Calculated properties

At the DFT-r2SCAN level, Co5Ge (space group No. 12) shows a largest local moment of 1.91 μB, a net magnetization of 1.46 T, an absolute DOS spin polarization at EF of 56 % and an energy advantage of parallel spin alignment over the best alternative arrangement of 30 meV per magnetic atom.